With BLYP, we obtain for a P-for-O substitution (site 4 of 4) in CuGaW₂O₈ in P2 (1 out of 16) (remark: doubtful: the moment doesn't fit the electron count, so bands are partly filled on this k-mesh) a net magnetic moment of the simulation cell (spin only) of 0.737 μ_B and a largest atomic spin magnetic moment of 0.337 μ_B. Experiment gives AlN (P63mc) an ionisation energy of 9.5 eV (air-exposed epitaxial film, unchanged after sputter and anneal, synchrotron ARUPS). With GGA-PBEsol, we obtain for the (110) AlN surface in F-43m (18.6 Å thick) an ionisation energy of 5.72 eV. With GGA-PBE, we obtain for Al₃InN₄ in Cmmm a mean atomic volume of 9.7 Å³/atom. With HSE06@PBE, we obtain for a two-dimensional structure of Sn₃MgO₄ (remark: doubtful) an ionisation energy of 5.40 eV. Calculations on a two-dimensional structure of Nb₂STe₃ with WC yield a D(E) averaged from about 0.4 eV below to about 0.4 eV above E_F of 0.692 states/eV per atom. With r²SCAN, we obtain for a neutral As vacancy (site 1 of 3) in Ga₅As₃Sb₂ in Cm (30-atom cell, chemical potentials of the pure elements) a formation enthalpy of 3.48 eV. Calculations on a neutral Si antisite on the W site in TaWSi₄ in C2/m (36-atom cell, chemical potentials of the pure elements) with DFT-LDA (remark: doubtful: it includes the strain energy of another functional's geometry) yield a formation enthalpy of 3.66 eV. With GGA-PBEsol, we obtain for PdPt2Ni3Ge2Si in Pm a mean atomic volume of 13.3 Å³/atom. Calculations on the (110) surface of rock-salt TaC in Fm-3m (4.7 Å film) with r²SCAN yield a mean nearest-neighbour distance of 2.175 Å, a film thickness measured between the outermost atomic centers of 3.169 Å and a minimum interatomic distance of 2.115 Å. Calculations on the (0001) Ni₂Ga₃ surface in P-3m1 (9.8 Å thick) with GGA-PBEsol yield a work function Φ of 4.41 eV. Calculations on the (0001) surface of β-Ge3N4 in P63/m (7.7 Å film) with DFT-LDA yield an E_vac − E_CBM of 5.42 eV. Calculations on a neutral O vacancy (next to 2 Ti) in PbTiO₃ in P4mm (30-atom cell, chemical potentials of the pure elements) with GGA-PBEsol (remark: doubtful: it includes the strain energy of another functional's geometry) yield a formation enthalpy of 4.85 eV.